{"compound": "MgCdSn2P4", "space_group": "I-4", "method": "r2SCAN+rVV10", "magnetic moment per atom [μB per atom]": 0.00}
{"compound": "AgBS2", "space_group": "I-42d", "method": "r2SCAN", "magnetic moment per atom [μB per atom]": 0.00}
{"compound": "L10 CrPt", "space_group": "P4/mmm", "method": "r2SCAN", "magnetic moment per atom [μB per atom]": 0.00}
{"compound": "MnNi4Zn3", "space_group": "R-3m", "method": "r2SCAN", "magnetic moment per atom [μB per atom]": 0.68}
{"compound": "ordered Hf2In2.5Al0.5", "space_group": "P4/m", "method": "r2SCAN", "magnetic moment per atom [μB per atom]": 0.00}
{"compound": "Tb4CS2", "space_group": "Cmmm", "method": "r2SCAN", "remark": "4f moments left out", "magnetic moment per atom [μB per atom]": 0.00}
{"compound": "YNbSi", "space_group": "P4/nmm", "method": "r2SCAN", "magnetic moment per atom [μB per atom]": 0.22}
{"compound": "Mg2CdZn2Se5", "space_group": "Imm2", "method": "r2SCAN", "magnetic moment per atom [μB per atom]": 0.00}
{"compound": "Mg2Al2Te5", "space_group": "P-3m1", "method": "r2SCAN+rVV10", "magnetic moment per atom [μB per atom]": 0.00}
{"compound": "Zr5Al3N", "space_group": "P63/mcm", "method": "r2SCAN", "magnetic moment per atom [μB per atom]": 0.00}
{"compound": "Sr6Fe(CN2)2N3", "space_group": "P21212", "method": "r2SCAN", "magnetic moment per atom [μB per atom]": 0.00}
{"compound": "Sc3Mg2Zr", "space_group": "P4/mmm", "method": "r2SCAN", "magnetic moment per atom [μB per atom]": 0.00}
{"compound": "MnSn2O6", "space_group": "Pbcn", "method": "r2SCAN", "remark": "the magnetic order is undecided", "magnetic moment per atom [μB per atom]": 0.33}
{"compound": "Cs2PbO2", "space_group": "P-1", "method": "r2SCANh", "magnetic moment per atom [μB per atom]": 0.00}
{"compound": "CaRu6P4", "space_group": "P-6m2", "method": "r2SCAN", "magnetic moment per atom [μB per atom]": 0.00}
{"compound": "La2GaTe", "space_group": "Cmcm", "method": "r2SCAN+rVV10", "magnetic moment per atom [μB per atom]": 0.00}